DFT results

At the MACE-MPA-0 (machine-learned potential) level, NbMo [Cmmm, No. 65] (under an applied pressure of 8 GPa) shows a V/N of 16.3 Å3/atom. According to MACE-MPA-0 (machine-learned potential), Na3NbO8 [I-42m] has a V/N of 13.5 Å3/atom. At the RPBE level, Rb4CuPBr3 [P-6m2, No. 187] (under an applied pressure of 2 GPa) shows a V/N of 38.3 Å3/atom. At the PET-OMAD-S (machine-learned potential) level, HfGa8 [I4/mmm] shows a V/N of 17.1 Å3/atom. According to rigid-ion Morse (force field), MgZn7O8 [C2/m, No. 12] has a V/N of 9.1 Å3/atom. At the DFT (PBEsol) level, CaB3C3 [R3m, No. 160] shows a V/N of 9.9 Å3/atom. At the DFT (PBEsol) level, CaHfPd7Hg3 [Pm, No. 6] shows a V/N of 18.4 Å3/atom. At the PET-OMat-S (machine-learned potential) level, MoNiSi2 [Pmn21, No. 31] shows a V/N of 12.8 Å3/atom.